{"compound": "α-cristobalite SiO₂(101) with a single-silanol density of 4.9 nm⁻²", "system": "band of the O-H stretch of OH bonded to Si (one mode per cell) at the reacting site after the step O-HfI3* + H2O → O-HfI2(OH)* + HI (earlier: HfI4 binds at O-H and loses I as HI), slab model with a cell area of 1.6 nm²", "method": "rev-vdW-DF2", "remark": "not checked against measurements; the product may have lower forms", "infrared band strength per cell for out-of-plane polarisation [km/mol]": 2.7}